{"compound": "Bi₃GaIn₁₂", "space_group": "P4/mmm", "method": "r2SCAN", "permittivity at 633 nm (ε1)": -29, "permittivity at 633 nm (ε2)": 21}
{"compound": "Cu₂Si", "space_group": "Cmcm", "method": "r2SCAN", "permittivity at 633 nm (ε1)": -7.4, "permittivity at 633 nm (ε2)": 23}
{"compound": "RhMgCa", "space_group": "P6̄2m", "method": "r2SCAN", "permittivity at 633 nm (ε1)": -6.3, "permittivity at 633 nm (ε2)": 14}
{"compound": "AuNiSc₂", "space_group": "P4/mmm", "method": "r2SCAN", "permittivity at 633 nm (ε1)": -0.63, "permittivity at 633 nm (ε2)": 6.4}
{"compound": "CdAg₂Rb₃Cl₉", "space_group": "P3̄m1", "method": "r2SCAN+rVV10", "permittivity at 633 nm (ε1)": 0.30, "permittivity at 633 nm (ε2)": 0.54}
{"compound": "Zn₈Ni₄Y", "space_group": "I4/mmm", "method": "r2SCAN", "permittivity at 633 nm (ε1)": -2.4, "permittivity at 633 nm (ε2)": 17}
{"compound": "Sn₃SbTe₄", "space_group": "I4/mmm", "method": "r2SCAN+rVV10", "permittivity at 633 nm (ε1)": -29, "permittivity at 633 nm (ε2)": 34}
{"compound": "BiY₆Sb₅", "space_group": "C2/m", "method": "r2SCAN+rVV10", "permittivity at 633 nm (ε1)": 8.6, "permittivity at 633 nm (ε2)": 12}
{"compound": "Sn₂PtPd₅", "space_group": "Pbam", "method": "r2SCAN", "permittivity at 633 nm (ε1)": -7.3, "permittivity at 633 nm (ε2)": 37}
{"compound": "Y3CoAl3Ge2", "space_group": "P-62m", "method": "r2SCAN", "permittivity at 633 nm (ε1)": 15, "permittivity at 633 nm (ε2)": 20}
{"compound": "AlZnAuCu₂", "space_group": "P2₁/m", "method": "r2SCAN", "permittivity at 633 nm (ε1)": -15, "permittivity at 633 nm (ε2)": 10}
{"compound": "ZrSnTe", "space_group": "P4/nmm", "method": "r2SCAN", "permittivity at 633 nm (ε1)": 14, "permittivity at 633 nm (ε2)": 19}
{"compound": "InNiSc₃", "space_group": "P6₃/mmc", "method": "r2SCAN", "permittivity at 633 nm (ε1)": 0.23, "permittivity at 633 nm (ε2)": 21}
{"compound": "Sr3Zn2In2Ge4", "space_group": "P-3m1", "method": "r2SCAN", "permittivity at 633 nm (ε1)": 12, "permittivity at 633 nm (ε2)": 25}
{"compound": "AuPt₂Mg₈", "space_group": "Immm", "method": "r2SCAN", "permittivity at 633 nm (ε1)": -11, "permittivity at 633 nm (ε2)": 9.3}
{"compound": "GaCa₂", "space_group": "P6̄2m", "method": "r2SCAN", "permittivity at 633 nm (ε1)": -13, "permittivity at 633 nm (ε2)": 11}
{"compound": "Ru₃CoY₂Si₄", "space_group": "P4̄m2", "method": "r2SCAN", "permittivity at 633 nm (ε1)": 3.2, "permittivity at 633 nm (ε2)": 15}
{"compound": "Fr2NaCdF6", "space_group": "Fm-3m", "method": "r2SCAN", "permittivity at 633 nm (ε1)": -0.30, "permittivity at 633 nm (ε2)": 3.8}
{"compound": "Zn₆CuCa", "space_group": "P4/mmm", "method": "r2SCAN", "permittivity at 633 nm (ε1)": -22, "permittivity at 633 nm (ε2)": 9.6}
{"compound": "MoZrP", "space_group": "P6̄2m", "method": "r2SCAN", "permittivity at 633 nm (ε1)": 21, "permittivity at 633 nm (ε2)": 25}
{"compound": "HfPdGa", "space_group": "P-62m", "method": "r2SCAN", "permittivity at 633 nm (ε1)": 10, "permittivity at 633 nm (ε2)": 24}
{"compound": "RhIrZn4Ge2", "space_group": "P-6m2", "method": "r2SCAN", "permittivity at 633 nm (ε1)": 7.0, "permittivity at 633 nm (ε2)": 13}
{"compound": "Au₂SiTe₃", "space_group": "Imm2", "method": "r2SCAN+rVV10", "permittivity at 633 nm (ε1)": 8.2, "permittivity at 633 nm (ε2)": 10}
{"compound": "InAg₅Ba", "space_group": "I4̄m2", "method": "r2SCAN", "permittivity at 633 nm (ε1)": -13, "permittivity at 633 nm (ε2)": 11}
{"compound": "TlK", "space_group": "P6₃/mmc", "method": "r2SCAN", "permittivity at 633 nm (ε1)": -7.6, "permittivity at 633 nm (ε2)": 13}
{"compound": "FeDySi", "space_group": "P4/nmm", "method": "r2SCAN", "permittivity at 633 nm (ε1)": 0.30, "permittivity at 633 nm (ε2)": 15}
{"compound": "K2Ag2Te3", "space_group": "Cmcm", "method": "r2SCAN+rVV10", "permittivity at 633 nm (ε1)": 7.8, "permittivity at 633 nm (ε2)": 2.4}
{"compound": "Pd₂CaGe₂", "space_group": "I4/mmm", "method": "r2SCAN", "permittivity at 633 nm (ε1)": -5.7, "permittivity at 633 nm (ε2)": 11}
{"compound": "GaRu₅Ta₂B₂", "space_group": "P4/mbm", "method": "r2SCAN", "permittivity at 633 nm (ε1)": 18, "permittivity at 633 nm (ε2)": 23}
{"compound": "Ba2AuGe", "space_group": "P21/m", "method": "r2SCAN", "permittivity at 633 nm (ε1)": 2.3, "permittivity at 633 nm (ε2)": 11}
{"compound": "SrCuSn6", "space_group": "P4/mmm", "method": "r2SCAN", "permittivity at 633 nm (ε1)": -16, "permittivity at 633 nm (ε2)": 26}
{"compound": "SnPdNi", "space_group": "P2₁/m", "method": "r2SCAN", "permittivity at 633 nm (ε1)": -7.2, "permittivity at 633 nm (ε2)": 19}